First-principles data

Calculations on triclinic CaGaAlSe3Te (space group P1) with N12 yield a theoretical E_g (direct) of 2.515 eV.
Calculations on rhombohedral TiSnTaS6 (space group R3) (biaxially strained by -0.8% in the (0001) plane) with rVV10 yield a V/N of 21.7 Å^3/atom.
Calculations on orthorhombic FePtB2 (space group Amm2) (in the FeCoB2 lattice) with DFT-PBEsol yield a DOS within ~0.2 eV of E_F of 0.453 states/eV per atom, an average band velocity magnitude at E_F of 3.207 10⁵ m/s, a near-E_F spin polarization of -19.25 % and a highest spin moment of any atom of 0.578 μ_B.
Calculations on Ta4C3P (space group R-3m) with DFT (LDA) yield a DOS within ~0.2 eV of E_F of 0.378 states/eV per atom.
With DFT-PBEsol, we obtain for rhombohedral V3Mo2 (space group R-3m) a V/N of 13.8 Å^3/atom.
With r2SCAN+D3(BJ), we obtain for SbS2 (space group C2/m) (-1.5% biaxial strain in the (001) plane) a maximum distance from S to its first-shell neighbors of 2.718 Å and a lattice strain Δd/d_0 of the (001) planes of 2.121 %.
Calculations on rhombohedral Sb2B3N3P2 (space group R3m) with vdW-DF-C09 yield a theoretical E_g of 0.00 eV.
Calculations on cubic CaSiCl6 (space group Fm-3m) with HSEsol+SOC yield a theoretical E_g (direct) of 3.648 eV.
Calculations on orthorhombic Co2Pd3Pt3 (space group Fmmm) with DFT-HSE06 (remark: not the ground state) yield a DOS within ~0.4 eV of E_F of 0.567 states/eV per atom, a near-E_F spin polarization of -15.05 % and a highest spin moment of any atom of 2.670 μ_B.
With r2SCAN+rVV10, we obtain for trigonal SiGe8C7 (space group P3m1) a DOS within ~0.4 eV of E_F of 0.195 states/eV per atom.
Calculations on triclinic NaAgI6 (space group P-1) with MS-PBEl (remark: doubtful) yield a directional harmonic mean hole mass ⟨1/m_h*⟩⁻¹ of 1.015 m_0.
With PET-OMat-S (machine-learned potential), we obtain for Sc4CoGa3 (space group Pmm2) a lowest q = 0 optical phonon frequency ν_opt (minus sign if imaginary) of 48.43 1/cm.